{"compound": "ordered SnAs0.5P0.5", "space_group": "Amm2", "method": "DFT (PBEsol)", "formation energy [eV/atom]": -0.07}
{"compound": "NbWIr6", "space_group": "P-6m2", "method": "DFT (PBEsol)", "formation energy [eV/atom]": -0.51}
{"compound": "Ga5BP4Sb2", "space_group": "P3m1", "method": "DFT (PBEsol)", "formation energy [eV/atom]": -0.04}
{"compound": "Hf5Ag3", "space_group": "P4/mmm", "method": "DFT (PBEsol)", "density of states within about 0.2 eV of the Fermi level [states/eV per atom]": 0.636}
{"compound": "Ag8Al", "space_group": "I4/mmm", "method": "WC", "remark": "doubtful", "density of states within about 0.2 eV of the Fermi level [states/eV per atom]": 0.311}
{"compound": "Mn2Co3Pt4Ni3", "space_group": "P2/m", "method": "MACE-MPA-0 (machine-learned potential)", "lowest optical phonon at the zone centre (negative if imaginary) [cm⁻¹]": 60.53}
{"compound": "ScCoBC", "space_group": "Pm", "system": "Pm site ordering, fraction of unlike pairs = 100%", "method": "AM05", "remark": "doubtful: it includes the strain energy of another functional's geometry", "energy relative to the Pmm2 order [meV/atom]": -39.13}
{"compound": "SrPdAs", "space_group": "P-6m2", "method": "DFT (PBEsol)", "remark": "without LO-TO splitting", "highest zone-center phonon frequency [cm-1]": 223}
{"compound": "KAgC2N2", "space_group": "R-3m", "method": "r2SCAN meta-GGA", "formation energy [eV/atom]": -0.09, "measured": "KAgC2N2 (P-31c): formation enthalpy -16 kJ/mol"}
{"compound": "AuZn5", "space_group": "P4/mmm", "method": "r2SCAN meta-GGA", "density [g/cm³]": 9.772, "mean distance to the nearest neighbour [Å]": 2.708, "lattice constant a [Å]": 2.817, "lattice constant c [Å]": 11.22, "shortest distance from Au to another atom [Å]": 2.805}
{"compound": "Hf4Ir3RhPt4Zn4", "space_group": "P-43m", "method": "r2SCAN meta-GGA", "density of states within about 0.4 eV of the Fermi level [states/eV per atom]": 0.505}
{"compound": "MgNi5", "space_group": "P-62m", "method": "DFT-LDA", "remark": "doubtful: it includes the strain energy of another functional's geometry", "formation energy [eV/atom]": -0.02}
{"compound": "Ta3Mo5", "space_group": "Imm2", "system": "(100) biaxial strain, ε = +1%", "method": "PET-OMat-S (machine-learned potential)", "volume [Å³/atom]": 16.8}
{"compound": "C10H4Br2N4S4", "space_group": "P2_1/c", "system": "under 1 GPa pressure", "method": "DD-RSH-CAM", "calculated band gap [eV]": 2.71}
{"compound": "Mn2Co3Ge", "space_group": "P-3m1", "method": "MACE-MPA-0 (machine-learned potential)", "volume [Å³/atom]": 11.8}
{"compound": "RuNi2Pt2Pd", "space_group": "P4/mmm", "system": "(001) biaxial strain, ε = +1%", "method": "DFT (PBEsol)", "volume [Å³/atom]": 13.3}